{"compound": "RbGdF4", "space_group": "P-6", "method": "PBE", "theoretical energy band gap [eV]": 4.10}
{"compound": "NaPrPtSn", "space_group": "F-43m", "method": "HSE06", "remark": "4f levels left out", "theoretical energy band gap [eV]": 0.73}
{"compound": "BaTaNbO6", "space_group": "P-31m", "method": "PBE", "theoretical energy band gap [eV]": 3.44}
{"compound": "Ge3VO7(OH)", "space_group": "Pm", "method": "HSE06", "theoretical energy band gap [eV]": 2.71}
{"compound": "PaGeO4", "space_group": "I41/amd", "method": "r2SCAN", "theoretical energy band gap [eV]": 0.43}
{"compound": "Hf3Ni3Bi4", "space_group": "I-43d", "method": "HSE06", "theoretical energy band gap [eV]": 0.81}
{"compound": "Li3Fe5S8", "space_group": "P-42m", "method": "r2SCAN+rVV10", "theoretical energy band gap [eV]": 0.27}
{"compound": "Sr2MgP2", "space_group": "Cmc21", "method": "HSE06", "theoretical energy band gap [eV]": 1.97}
{"compound": "U4Os7Si6", "space_group": "Im-3m", "method": "PBE", "theoretical energy band gap [eV]": 0.00}
{"compound": "MgSn2F6", "space_group": "P21/c", "method": "r2SCAN", "theoretical energy band gap [eV]": 4.12}
{"compound": "KFeCl4", "space_group": "P1", "method": "r2SCAN+U+rVV10", "theoretical energy band gap [eV]": 2.42}
{"compound": "Rb4OIBr", "space_group": "I4mm", "method": "r2SCAN+rVV10", "theoretical energy band gap [eV]": 1.01}
{"compound": "CaAl2ThO6", "space_group": "Pmma", "method": "HSE06", "theoretical energy band gap [eV]": 6.06}
{"compound": "KAu3S2", "space_group": "P63mc", "method": "HSEsol", "theoretical energy band gap [eV]": 2.86}
{"compound": "NiFeF6", "space_group": "P-1", "method": "r2SCAN+U", "theoretical energy band gap [eV]": 0.86}
{"compound": "Ni2CdB", "space_group": "C2/m", "method": "r2SCAN", "theoretical energy band gap [eV]": 0.00}
{"compound": "K4Pb3O8", "space_group": "R-3m", "method": "r2SCAN", "theoretical energy band gap [eV]": 1.04}
{"compound": "Na2CdH4", "space_group": "Ama2", "method": "r2SCAN", "theoretical energy band gap [eV]": 3.77}
{"compound": "TlLuO2", "space_group": "R-3m", "method": "HSE06", "theoretical energy band gap [eV]": 1.95}
{"compound": "La2Au2Bi", "space_group": "P4/mbm", "method": "PBE", "theoretical energy band gap [eV]": 0.00}
{"compound": "HgTi2N2Cl4", "space_group": "P21/c", "method": "r2SCAN", "theoretical energy band gap [eV]": 0.86}
{"compound": "ordered Sr0.5Ca0.5Cu2O2", "space_group": "I-4m2", "system": "no spin", "method": "r2SCAN", "theoretical energy band gap [eV]": 1.89}
{"compound": "Ba2AcNbO6", "space_group": "Fm-3m", "method": "HSE06", "theoretical energy band gap [eV]": 4.52}
{"compound": "Ca2ThF8", "space_group": "I4/mmm", "method": "PBE0", "theoretical energy band gap [eV]": 9.97}